Simulation summary

| formula | system | method | remark | smallest bonded Al–O distance [Å] | longest Al-O bond distance [Å] | interatomic distance of the Al-O bond (substrate to adsorbate) [Å] |
|---|---|---|---|---|---|---|
| clean α-Al2O3(0001) surface | surface Al atom (bonded to 3 O, and to O of the adsorbate; 0.4 Å above the adsorbate-free surface's top heavy atom) beside reacted AlMe2(OiPr) (split into C4H10AlO (on Al and O) and CH3 (on Al)), θ = 0.73 nm⁻² | r2SCAN+rVV10 | other products may be lower | 1.72 | 1.79 | 1.86 |